compound & space group & method & result \\
\hline
TaNBrCl & C2/m & the study of doping limits (r²SCAN+rVV10, against HSE06's band edges) & p-type doping limit above the valence-band top 1.45 eV; n-type doping limit below the conduction-band bottom -0.21 eV \\
Zn$_4$PS$_2$Br & Pmn2$_1$ & the study of doping limits (r²SCAN, against HSE06's band edges) & p-type doping limit above the valence-band top 0.99 eV; n-type doping limit below the conduction-band bottom 1.13 eV; lower doping limit 0.99 eV \\
Mo$_3$Sn$_2$O$_8$ & R3m & the study of doping limits (r²SCAN+rVV10, against HSE06's band edges) & p-type doping limit above the valence-band top 0.39 eV; n-type doping limit below the conduction-band bottom -0.24 eV \\
orthorhombic zinc tin nitride & Pna2$_1$ & the study of doping limits (r²SCAN+rVV10, against HSE06's band edges) & p-type doping limit above the valence-band top 0.90 eV; n-type doping limit below the conduction-band bottom -0.97 eV \\
2H-MoTe2 & P63/mmc & the study of doping limits (r²SCAN+rVV10, against HSE06's band edges) & p-type doping limit above the valence-band top -1.19 eV; n-type doping limit below the conduction-band bottom -0.86 eV \\
CaAl2Si2-type Mg$_2$BaAs$_2$ & - & the study of doping limits (r²SCAN, against HSE06's band edges) & p-type doping limit above the valence-band top -0.07 eV; n-type doping limit below the conduction-band bottom -0.68 eV \\
ordered Cs$_{0.75}$Li$_{0.25}$Si & Pnma & the study of doping limits (r²SCAN, against HSE06's band edges) & p-type doping limit above the valence-band top 0.39 eV; n-type doping limit below the conduction-band bottom 0.25 eV; lower doping limit 0.25 eV \\
GaCsSe$_2$-mC64 & - & the study of doping limits (r²SCAN, against HSE06's band edges) & p-type doping limit above the valence-band top -0.17 eV; n-type doping limit below the conduction-band bottom 0.05 eV \\
TaAu$_2$CuS$_4$ & P$\bar{4}$2m & the study of doping limits (r²SCAN, against HSE06's band edges) & p-type doping limit above the valence-band top -0.68 eV; n-type doping limit below the conduction-band bottom 1.12 eV \\
TeO3 & P42/nmc & the study of doping limits (r²SCAN, against HSE06's band edges) & p-type doping limit above the valence-band top 1.26 eV \\
ordered Na$_3$OI$_{0.5}$Br$_{0.5}$ & Fm$\bar{3}$m & the study of doping limits (r²SCAN+rVV10, against HSE06's band edges) & p-type doping limit above the valence-band top 0.48 eV; n-type doping limit below the conduction-band bottom -0.53 eV \\
tetragonal Zn$_2$BaAs$_2$ & - & the study of doping limits (r²SCAN+rVV10, against HSE06's band edges) & p-type doping limit above the valence-band top -1.01 eV; n-type doping limit below the conduction-band bottom -0.42 eV \\
MgZnO2 & I41/amd & the study of doping limits (r²SCAN, against HSE06's band edges) & p-type doping limit above the valence-band top 0.01 eV; n-type doping limit below the conduction-band bottom 0.49 eV \\
K2Ni3S4 & Fmmm & the study of doping limits (r²SCAN, against HSE06's band edges) & p-type doping limit above the valence-band top -1.11 eV; n-type doping limit below the conduction-band bottom 0.01 eV \\
ScAgSCl$_2$ & P2$_1$/m & the study of doping limits (r²SCAN+rVV10, against HSE06's band edges) & p-type doping limit above the valence-band top 0.71 eV; n-type doping limit below the conduction-band bottom 1.51 eV; lower doping limit 0.71 eV \\
PbZr3O8 & I-42m & the study of doping limits (r²SCAN, against HSE06's band edges) & p-type doping limit above the valence-band top 1.49 eV; n-type doping limit below the conduction-band bottom 0.83 eV \\
Al$_3$BC$_3$ & P$\bar{3}$c1 & the study of doping limits (r²SCAN, against HSE06's band edges) & p-type doping limit above the valence-band top 0.14 eV; n-type doping limit below the conduction-band bottom -0.21 eV; lower doping limit -0.21 eV \\
In$_2$SrAs$_2$ & P6$_3$/mmc & the study of doping limits (r²SCAN, against HSE06's band edges) & p-type doping limit above the valence-band top -1.11 eV; n-type doping limit below the conduction-band bottom -0.61 eV \\
In$_3$YO$_6$ & Ia$\bar{3}$ & the study of doping limits (r²SCAN, against HSE06's band edges) & p-type doping limit above the valence-band top 1.02 eV; n-type doping limit below the conduction-band bottom -1.42 eV \\
In2Si2O7 & C2/m & the study of doping limits (r²SCAN, against HSE06's band edges) & p-type doping limit above the valence-band top 1.40 eV; n-type doping limit below the conduction-band bottom -0.70 eV \\
β-sodium gallate & - & the study of doping limits (r²SCAN, against HSE06's band edges) & p-type doping limit above the valence-band top 1.10 eV; n-type doping limit below the conduction-band bottom -0.93 eV \\
gallium(II) sulfide & R$\bar{3}$m & the study of doping limits (r²SCAN+rVV10, against HSE06's band edges) & p-type doping limit above the valence-band top -0.46 eV; n-type doping limit below the conduction-band bottom -0.01 eV; higher doping limit -0.01 eV \\
Pr4O5Te & P-3m1 & the study of doping limits (r²SCAN, against HSE06's band edges) & p-type doping limit above the valence-band top -0.79 eV; n-type doping limit below the conduction-band bottom -0.36 eV \\
AlNaP$_2$ & P2$_1$2$_1$2$_1$ & the study of doping limits (r²SCAN, against HSE06's band edges) & p-type doping limit above the valence-band top 0.65 eV \\